{"compound": "Al3PAs2(010) slab", "space_group": "Imm2, no. 44", "system": "slab thickness = 12.0 Å", "method": "HSE06@PBE", "theoretical band gap E_g [eV]": 1.75}
{"compound": "pyrite-type zinc diselenide", "system": "neutral selenium on the zinc site, 24-atom simulation cell, Zn-rich chemical potentials", "method": "DFT (PBEsol)", "defect formation energy [eV]": 3.53}
{"compound": "Zn2PBr", "space_group": "R3m, no. 160", "system": "freestanding sheet, thickness of 3 layers", "method": "DFT (r2SCAN)", "remark": "doubtful: the gap is so narrow that the bands may be crossed or inverted", "theoretical minimum vertical band gap [eV]": 0.121}
{"compound": "ordered Sn0.5Ge0.125Si0.375", "space_group": "R3m, no. 160", "system": "ε_biaxial = +1%, strain plane (0001)", "method": "DFT (PBEsol)", "a-axis length [Å]": 4.266, "lattice parameter c [Å]": 41.98}
{"compound": "KAlMo2O8", "space_group": "P-3m1", "system": "(10-10) surface, 4.9 Å film", "method": "DFT (PBE)", "electron affinity χ [eV]": 5.82}
{"compound": "LaYScAlO6", "space_group": "R3, no. 146", "method": "SevenNet-l3i5 (machine-learned potential)", "B_0 [GPa]": 154}
{"compound": "WTiO4", "space_group": "I-4m2, no. 119", "method": "DFT (PBEsol)", "D(E) averaged from about 0.2 eV below to about 0.2 eV above E_F [states/eV per atom]": 0.304}
{"compound": "titanium orthosilicate", "space_group": "Pmc21, no. 26", "method": "SevenNet-l3i5 (machine-learned potential)", "remark": "without LO-TO splitting", "highest phonon wavenumber at q = 0 (without LO–TO splitting) [1/cm]": 1122}